Computed values

With DFT-LDA, we obtain for Zr₄N₃ (space group No. 160) a D(E) averaged from about 0.4 eV below to about 0.4 eV above EF of 0.467 states/eV per atom.

Calculations on Ga₂AlS₃ (space group No. 8) with HSE06+D3(BJ) (remark: doubtful: it includes the strain energy of another functional's geometry) yield a mixing enthalpy with respect to C2/m GaS and C2/m AlS of -7.851 meV atom⁻¹.

With LAK, we obtain for the (010) surface of YO2 (space group C2/m) (7.4 Å film) (remark: doubtful: it includes the strain energy of another functional's geometry) a surface energy σ of 1.53 J/m².

Calculations on the (110) surface plane of ZnNb₂Hf₂ (space group No. 139) (d_slab = 4.7 Å) with r²SCAN yield a mean nearest-neighbour distance of 2.722 angstrom, a separation of the film's two opposite outermost atomic planes of 2.416 angstrom and a closest atom–atom distance of 2.603 angstrom.

Calculations on the (110) surface plane of MoW₄Nb₃ (space group No. 99) (d_slab = 11.2 Å) with HSE (remark: doubtful: it includes the strain energy of another functional's geometry) yield a surface energy σ of 3.14 J/m².

With SevenNet-l3i5 (machine-learned potential), we obtain for an Ag_Cu center in CuIrBa₂ (space group No. 160) (1 out of 7) a substitution energy of 0.38 eV.

With MACE-MPA-0 (machine-learned potential), we obtain for ZnPdLi₂O₄ (space group No. 10) a Debye temperature from elastic constants of 415.9 K.

Calculations on In₆NPSb₄ (space group No. 25) with GGA-PBEsol yield a D(E) averaged from about 0.4 eV below to about 0.4 eV above EF of 0.133 states/eV per atom.

Calculations on the (11-20) surface plane of Mo₃W₂Nb₄ (space group No. 164) (d_slab = 6.8 Å) with r²SCAN yield a mean nearest-neighbour distance of 2.706 angstrom, a separation of the film's two opposite outermost atomic planes of 4.548 angstrom and a closest atom–atom distance of 2.654 angstrom.

Calculations on a Cd_Ag center in Al₃Cu₄Ag (space group No. 51) (1 out of 4) with BEEF-vdW yield a D(E) averaged from about 0.4 eV below to about 0.4 eV above EF of 0.237 states/eV per atom.

Calculations on the (110) surface plane of Pd₃Co (space group No. 123) (d_slab = 7.6 Å) with GGA-PBEsol yield a D(E) averaged from about 0.2 eV below to about 0.2 eV above EF of 1.222 states/eV per atom, a spin polarisation of the electronic states near the Fermi level of -55.58 % and a highest spin magnetic moment among all atomic sites of 2.158 μB.

Calculations on a Pb_Sn center in Sn₂Ca₆O (space group No. 225) (1 out of 8) with GGA-PBEsol yield a substitution energy of 0.31 eV.

Calculations on Ni₄Pt₃PdCo (space group No. 42) with PET-OMat-S (machine-learned potential) yield a V/N of 13.1 Å3/atom.

Calculations on SnSrBa₃S₅ (space group No. 8) with GGA-PBEsol (remark: doubtful) yield a harmonic average of the effective mass of holes over crystal directions of 0.456 mₑ.

Calculations on the (11-20) surface plane of LaCsTe₂ (space group No. 166) (d_slab = 11.7 Å) with HSEsol yield a calculated smallest valence-to-conduction band gap at the same k-point of 2.002 eV.

With BEEF-vdW, we obtain for PdPt₁₄W (space group No. 123) a D(E) averaged from about 0.4 eV below to about 0.4 eV above EF of 1.226 states/eV per atom.